{"compound": "Dy2Co(SO4)2(TeO3)2", "space_group": "P-1", "system": "(010) surface, ending in O over O and OTe", "method": "r2SCAN+U", "remark": "4f moments left out", "local moment on the cobalt atoms nearest the surface [μB]": 2.61}
{"compound": "Ta₈Fe", "space_group": "I4/mmm, No. 139", "system": "(101) slab, top layer 3 Ta, then Ta₂Fe", "method": "r²SCAN", "local moment on the iron atoms nearest the surface [μB]": 2.32}
{"compound": "Rb₄CuSi₂O₇", "space_group": "P-1, No. 2", "system": "(01-1) slab, top layer O, then Rb", "method": "r²SCAN", "local moment on the copper atoms nearest the surface [μB]": 0.61}
{"compound": "Ba₅Fe₄S₁₁", "space_group": "Pmn2₁, No. 31", "system": "(100) slab, top layer S, then Ba and BaS", "method": "r2SCAN+rVV10", "local moment on the iron atoms nearest the surface [μB]": 3.39}
{"compound": "C₂₈H₂₆Mn₂N₄O₁₀", "space_group": "P-1, No. 2", "system": "(110) slab, top layer H, then MnCH", "method": "r2SCAN+rVV10", "local moment on the manganese atoms nearest the surface [μB]": 4.04}
{"compound": "Ca2CrHfO6", "space_group": "P21/c", "system": "(10-1) surface, ending in O over O and O", "method": "r2SCAN+U", "local moment on the chromium atoms nearest the surface [μB]": 1.50}
{"compound": "MnFe(BO₃)₂", "space_group": "P-1, No. 2", "system": "(11-1) slab, top layer 2 O, then MnFeB₂O₂", "method": "r2SCAN+U", "local moment on the iron atoms nearest the surface [μB]": 3.86, "local moment on the manganese atoms nearest the surface [μB]": 3.34}
{"compound": "BaMnF₄", "space_group": "Cmc2₁, No. 36", "system": "(100) slab, top layer BaMnF₄, then BaMnF₄", "method": "r2SCAN+U", "local moment on the manganese atoms nearest the surface [μB]": 4.15}
{"compound": "low-temperature Co₃Sn₂", "system": "(101) slab, top layer Sn, then Co₂Sn", "method": "r²SCAN", "local moment on the cobalt atoms nearest the surface [μB]": 1.77}
{"compound": "ThCr2Si2-type PuCo₂Si₂", "system": "(103) slab, top layer Co, then Si", "method": "r²SCAN", "local moment on the plutonium atoms nearest the surface [μB]": 4.91}
{"compound": "double perovskite Sr₂CuWO₆", "system": "(001) slab, top layer half a layer of Sr, then O", "method": "r²SCAN", "local moment on the copper atoms nearest the surface [μB]": 0.67}
{"compound": "CaMn₂P₂", "space_group": "I4/mmm, No. 139", "system": "(001) slab, top layer half a layer of Ca, then P", "method": "r²SCAN", "local moment on the manganese atoms nearest the surface [μB]": 3.54}
{"compound": "SrMn(CO₃)₂", "space_group": "R-3, No. 148", "system": "(01-12) slab, top layer half a layer of O, then C, O, half a layer of O and SrMn", "method": "r2SCAN+U", "local moment on the manganese atoms nearest the surface [μB]": 4.17}
{"compound": "eta-Mn3N2", "space_group": "I4/mmm", "system": "(110) surface, ending in Mn3N2 over Mn3N2", "method": "r²SCAN", "local moment on the manganese atoms nearest the surface [μB]": 3.49}
{"compound": "Heusler Co₂VAl", "system": "(100) slab, top layer half a layer of Co, then VAl", "method": "r²SCAN", "local moment on the cobalt atoms nearest the surface [μB]": 0.95}
{"compound": "Ni₃Cu", "space_group": "C2/m, No. 12", "system": "(001) slab, top layer half a layer of Cu, then Ni", "method": "r²SCAN", "local moment on the nickel atoms nearest the surface [μB]": 0.83}
{"compound": "Ni2SiO4", "space_group": "Pnma", "system": "(110) surface, ending in half a plane of Ni over 2 O, SiO, O, Ni, half a plane of Ni and Ni", "method": "r2SCAN+U", "local moment on the nickel atoms nearest the surface [μB]": 1.52}
{"compound": "PuTcB₄", "space_group": "Pbam, No. 55", "system": "(010) slab, top layer 2 B, then Pu", "method": "r²SCAN", "local moment on the plutonium atoms nearest the surface [μB]": 4.42}
{"compound": "GdBiO₄", "space_group": "C2/c, No. 15", "system": "(021) slab, top layer half a layer of O, then O, half a layer of O and O", "method": "r²SCAN", "local moment on the gadolinium atoms nearest the surface [μB]": 6.85}
{"compound": "FeWN₂", "space_group": "P6₃/mmc, No. 194", "system": "(10-10) slab, top layer N, then FeW", "method": "r²SCAN", "local moment on the iron atoms nearest the surface [μB]": 3.30}
{"compound": "Mg₂Mn(PO₄)₂", "space_group": "P2₁/c, No. 14", "system": "(011) slab, top layer O, then Mg, O, P and O", "method": "r2SCAN+U", "local moment on the manganese atoms nearest the surface [μB]": 4.18}
{"compound": "MnSiO₃", "space_group": "C2/c, No. 15", "system": "(010) slab, top layer MnO₂, then Mn", "method": "r2SCAN+U", "local moment on the manganese atoms nearest the surface [μB]": 3.90}
{"compound": "C₅H₉Cl₅MoNO₂", "space_group": "P2₁, No. 4", "system": "(001) slab, top layer Cl (out of HCl), then H (out of HCl) and C", "method": "r2SCAN+rVV10", "local moment on the molybdenum atoms nearest the surface [μB]": 0.37}
{"compound": "Rb₂Gd₄Cu₄S₉", "space_group": "C2/m, No. 12", "system": "(100) slab, top layer half a layer of S, then Rb", "method": "r²SCAN", "local moment on the gadolinium atoms nearest the surface [μB]": 6.94}
{"compound": "paraelectric hexagonal YMnO3", "space_group": "P63/mmc", "system": "(10-11) surface, ending in half a plane of Y over 2 O", "method": "r2SCAN+U", "local moment on the manganese atoms nearest the surface [μB]": 3.11}
{"compound": "FePt₂Zn", "space_group": "P4/mmm, No. 123", "system": "(100) slab, top layer half a layer of Pt, then FeZn", "method": "r²SCAN", "local moment on the iron atoms nearest the surface [μB]": 3.30}
{"compound": "Ni₂Mn₃O₈", "space_group": "C2/m, No. 12", "system": "(100) slab, top layer Ni, then 4 O", "method": "r2SCAN+U", "local moment on the nickel atoms nearest the surface [μB]": 1.54, "local moment on the manganese atoms nearest the surface [μB]": 2.58}
{"compound": "Sr2GdO4", "space_group": "Pbam", "system": "(101) surface, ending in O over O", "method": "r²SCAN", "local moment on the oxygen atoms nearest the surface [μB]": 0.17, "local moment on the gadolinium atoms nearest the surface [μB]": 6.63}
{"compound": "CrN", "space_group": "P-6m2, No. 187", "system": "(0001) slab, top layer half a layer of N, then Cr", "method": "r²SCAN", "local moment on the chromium atoms nearest the surface [μB]": 1.50}
{"compound": "Gd₂GeO₅", "space_group": "P2₁/c, No. 14", "system": "(001) slab, top layer O (out of GdO), then Gd, Ge, half a layer of O, O, O, Gd (out of GdO), GdO, O, O, Gd, Ge, 4 O, Ge, Gd, O, O, GdO and GdO", "method": "r²SCAN", "local moment on the gadolinium atoms nearest the surface [μB]": 6.79}
{"compound": "NiAs-type CrTe", "system": "(10-10) slab, top layer Te, then 2 Cr", "method": "r²SCAN", "local moment on the chromium atoms nearest the surface [μB]": 3.86}
{"compound": "CoPt₂", "space_group": "I4/mmm, No. 139", "system": "(001) slab, top layer Pt, then Co", "method": "r²SCAN", "local moment on the platinum atoms nearest the surface [μB]": 0.33, "local moment on the cobalt atoms nearest the surface [μB]": 2.26}